Simulation summary

LDA gives Ti4Hf2C3N3 (Cm, monoclinic) (remark: doubtful: it includes the strain energy of another functional's geometry) an energy of formation of -1.6 eV per atom.